Simulation summary

Compound; Symmetry; System; Method; Remark; Result
chalcopyrite-type ZnSnSb2; -; Sn-site vanadium, V doping level: 25%; r²SCAN; doubtful: the moment doesn't fit the electron count, so bands are partly filled on this k-mesh; "net spin moment of the cell 2.107 μB; largest spin moment on one atom 2.172 μB"
Hf2SnS4Se2; Cm, no. 8; neutral vacant Hf site (Va_Hf) (site 1 of 2), 27-atom simulation cell, with respect to the elemental phases; HSE06+D3(BJ); doubtful: it includes the strain energy of another functional's geometry; formation energy 8.72 eV
LaRuSi2; P21/m; (010) surface, 4.1 Å film; HISS+SOC; -; work function 3.43 eV
MoSeTe; -; Te-site As (As_Te) in a sheet, substituted fraction x = 1/12; r²SCAN; -; "calculated widest gap near the Fermi level 1.286 eV; calculated gap between filled and empty levels 0.000 eV"
FePtNi2; I-4m2; -; MACE-MPA-0 (machine-learned potential); -; "elastic constant C44 127.0 GPa; Poisson's ratio (Hill average) 0.304"
Pd3Se2; R32, no. 155; neutral Se self-interstitial (Se_i), 45-atom cell, Pd-rich growth conditions; GGA-PBEsol; -; formation energy 2.41 eV
Nb6WPd (100); I4/mmm, no. 139; 11.4 Å slab; r²SCAN; -; "mean distance to the nearest neighbour 2.737 Å; distance between the film's outermost nuclei 9.254 Å; shortest distance between two atoms 2.677 Å"
TiAg4; I4/m; (100) surface, 6.4 Å film; HSEsol; -; work function 4.35 eV
TiPd5Cu2 (100); I4/mmm, no. 139; 5.9 Å slab; r²SCAN; -; "mean distance to the nearest neighbour 2.601 Å; distance between the film's outermost nuclei 4.053 Å; shortest distance between two atoms 2.562 Å"
Ga3AlNP3; Pmm2; In substituting for Ga (site 3 of 3), 1 in 12; r²SCAN; -; "calculated widest gap near the Fermi level 1.130 eV; calculated gap between filled and empty levels 1.130 eV"
Zr4RuOs3Fe4Sn4; P-43m, no. 215; -; r²SCAN; -; energy of mixing from ZrRuFeSn and ZrOsFeSn in the P-43m structure -2.861 meV/atom
Ta2NbCo9; R-3m, no. 166; -; MACE-MPA-0 (machine-learned potential); -; "shear modulus (Hill average) 103.2 GPa; Young's modulus (Hill average) 271.0 GPa; elastic constant C11 409.6 GPa; elastic constant C12 184.9 GPa; elastic constant C13 148.5 GPa; elastic constant C33 393.8 GPa"
Zr6CI12; R-3; neutral H interstitial, 38-atom cell, from the pure elements; r2SCAN+rVV10; -; formation energy 0.28 eV
BaPdCuGa2 (110); P4/nmm, no. 129; 4.4 Å slab; LDA; -; density of states within about 0.2 eV of the Fermi level 0.452 states/eV per atom
BaSr3Zn2; C2/m; (110) surface, 8.6 Å film; HSE; -; calculated band gap 0.00 eV
Ta2W3S5Se5; Cm, no. 8; Se-site Te (Te_Se) (site 1 of 5), substituted fraction x = 1/15; r2SCAN+D3(BJ); -; "lattice constant a 12.83 Å; lattice constant b 3.304 Å; lattice constant c 14.94 Å; mean distance from the doped site to its 3 nearest neighbours 2.705 Å; change in volume per atom 1.046 %"
Ir2Si; Pnma, no. 62; Si-site Li (Li_Si), substituted fraction x = 1/8; HSE; -; density of states within about 0.4 eV of the Fermi level 0.297 states/eV per atom
TiCuSb; I4/mmm, no. 139; -; GGA-PBEsol; -; density of states within about 0.2 eV of the Fermi level 0.551 states/eV per atom
Ba5Rh2Au; Fmmm; -; r2SCAN+SOC; -; density of states within about 0.4 eV of the Fermi level 0.640 states/eV per atom
ε-FeSi; P2_13, no. 198; Fe-site Na (Na_Fe), substituted fraction x = 1/16; MS0; doubtful: it includes the strain energy of another functional's geometry; substitution energy 5.78 eV
AlGe2Sb; I-42d, no. 122; -; r²SCAN; -; volume 26.4 Å³ per atom
YAuBi2; P4/mmm, no. 123; neutral vacant Y site (Va_Y), calculated in a cell of 32 atoms; r2SCAN+SOC; -; density of states within about 0.4 eV of the Fermi level 0.450 states/eV per atom
Zr4InC2S; P-6m2, no. 187; neutral vacant Zr site (Va_Zr) (site 1 of 2), 32-atom simulation cell, with respect to the elemental phases; PET-OMat-S (machine-learned potential); -; formation energy 4.37 eV
Sr3RhIn3Sn2; P-62m, no. 189; -; GGA-PBEsol; -; lowest optical phonon at the zone centre (negative if imaginary) 69.78 cm⁻¹
TiW2 (001); I4/mmm, no. 139; 14.2 Å slab; r²SCAN; -; surface energy 4.57 J/m²
MgYPd4Sn2; R-3m, no. 166; -; r²SCAN; -; "lattice constant a 4.627 Å; lattice constant c 23.48 Å; density 8.883 g/cm³; mean distance to the nearest neighbour 2.761 Å; shortest distance between two atoms 2.653 Å"
Ba2Nb5O9; P4/mmm, no. 123; Nb-site Ag (Ag_Nb) (5-fold site), substituted fraction x = 1/10; AM05; doubtful: it includes the strain energy of another functional's geometry; substitution energy 3.77 eV
ZnGeO3; Ibam, no. 72; -; HSE; -; calculated band gap 4.35 eV
Ag5Al2; R-3m, no. 166; -; GGA-PBEsol; -; formation energy -0.05 eV per atom
La5PSe4; I4/mmm, no. 139; -; HSE; -; density of states within about 0.2 eV of the Fermi level 0.387 states/eV per atom
Nb2Pd; I4/mcm; (101) surface, 6.0 Å film; PET-MAD-S 1.6 (machine-learned potential); -; surface energy 2.24 J/m²
Ca2GeS4 (010); Fddd, no. 70; 12.1 Å slab; r2SCAN+rVV10+SOC; -; ionization energy 6.32 eV